DFT results

Crystal & Space group & Method & Result \\
\hline
hexagonal SrIrAl$_9$ & P6$_3$/mmc & r2SCAN meta-GGA & ε$_2$ at 3 eV excluding the intraband (Drude) term 20; ε$_2$ at 5 eV excluding the intraband (Drude) term 5.4 \\
C2H8Br2N4S2Se & P21/c & r2SCAN+rVV10 & ⟨V$_{Bader}$⟩(C) 6.4 Å³; ⟨V$_{Bader}$⟩(H) 2.9 Å³; ⟨V$_{Bader}$⟩(N) 16.2 Å³; ⟨V$_{Bader}$⟩(Se) 25.3 Å³; ⟨V$_{Bader}$⟩(S) 26.6 Å³; ⟨V$_{Bader}$⟩(Br) 38.9 Å³ \\
CoPt9Zn2 & P4/mmm & r2SCAN meta-GGA & distance between the nearest cobalt and platinum atoms 2.73 angstrom; Pt–Pt nearest-neighbor distance 2.73 angstrom; distance between the nearest platinum and zinc atoms 2.74 angstrom \\
orthorhombic BaSr$_2$TiO$_5$ & Immm & r2SCAN meta-GGA & modulus of rigidity (G) 61.1 GPa; elastic modulus 156 GPa; Poisson ratio (ν) 0.28; density 5.37 g/cm³; bulk modulus 116 GPa; universal elastic anisotropy index 0.52 \\